Simulation summary

Q: What does HSE06-D3(BJ)//r2SCAN+rVV10 give for the etch step (*Ge)2(*SiH)Ge• + CH3F(g) → (*Ge)2(*SiH)GeF + CH3(g) (the dangling bond taking F from CH3F) on Si0.5Ge0.5(100)-(2×1), with one H on each dimer atom (1.22 nm² cell) (remark: its k-points omit Γ, so the gap may be too wide; one random arrangement of the alloy)?
A: The bottom of the slab's unoccupied states relative to vacuum at the end of the step, with any evolved gas removed is -3.56 eV.

Q: What does r2SCAN+rVV10 give for the etch step (*O)SiF3 + HF(g) → *OH + SiF4(g) (HF breaking the last Si-O back bond; once the site has reacted with 2 HF) on a-SiO2 with F at an areal density of 4.1 × 10¹⁴ cm⁻² (at the Si atom initially coordinated to three F at 1.56, 1.57 and 1.57 Å and one O at 1.60 Å, breaking the 1.60 Å bond, 1.45 nm² supercell) (remark: one edge is a state of the slab's back; one patch of a glass that a learned potential made; one site of one small amorphous model; the surface is metastable, as it has a lower form)?
A: The bottom of the slab's unoccupied states relative to vacuum at the end of the step, with any evolved gas removed is -1.98 eV.